[r²SCAN] Ag2SrSeTe [P3m1], (10-10) biaxial strain, ε = +1.5%: cell volume per atom = 27.6 Å3/atom
[r²SCAN] GaScHf4N2 [P-6m2], ε_[1-100] = -1%, uniaxial: cell volume per atom = 16.4 Å3/atom
[PET-OMAD-S (machine-learned potential)] Cu4Ge2Se3S3 [Pm]: cell volume per atom = 20.5 Å3/atom
[rMS-RPBEl] In2AuTi3 [P4/mmm], (001) biaxial strain, ε = -3%: cell volume per atom = 17.8 Å3/atom
[GGA-PBEsol] Os4Pd5 [I4/mmm]: cell volume per atom = 14.3 Å3/atom
[GGA-PBEsol] Al3InSb4 [Fmmm]: cell volume per atom = 24.3 Å3/atom
[HSE] Nb3VO8F4 [Pmm2]: cell volume per atom = 14.5 Å3/atom
[MACE-MPA-0 (machine-learned potential)] Fe3Co2Pt [P-3m1]: cell volume per atom = 12.6 Å3/atom